Calculated properties

Sn at the (10-11)[1-210] symmetric tilt boundary in hexagonal close-packed Ru, substituting for Ru, 1.52 solute atoms per nm²; PBEsol + Landauer transport (remark: the same calculation in r2SCAN missed its lab check on pure metals' clean boundaries; may not be converged); added area-specific resistance vs. the undoped boundary 0.219 fΩ m²; area-normalized resistance 0.503 fΩ m²; average reflection probability R 44.8 %; ballistic Landauer conductance per unit area 0.8920 ×10¹⁵ S/m²
oxygen at the (110) twist boundary (Σ3) of bcc molybdenum, interstitial, 1.19 solute atoms per nm²; PBEsol + Landauer transport (remark: the same calculation in r2SCAN missed its lab check on pure metals' clean boundaries; may not be converged); added area-specific resistance vs. the undoped boundary 0.079 fΩ m²; area-normalized resistance 0.821 fΩ m²; average reflection probability R 49.5 %; ballistic Landauer conductance per unit area 0.6038 ×10¹⁵ S/m²
interstitial N atom at the asymmetric Σ75 interface joining (3 -4 0) and (2 -11 10) faces of fcc Cu grains, 52.2° misorientation, site ranked 47 of 90 from the most stable by a learned potential, 1.04 solute atoms per nm²; PBEsol + Landauer transport (remark: the same calculation in r2SCAN missed its lab check on pure metals' clean boundaries; may depend on the cell's size); added area-specific resistance vs. the undoped boundary 0.117 fΩ m²; area-normalized resistance 0.313 fΩ m²; average reflection probability R 26.8 %; ballistic Landauer conductance per unit area 0.8562 ×10¹⁵ S/m²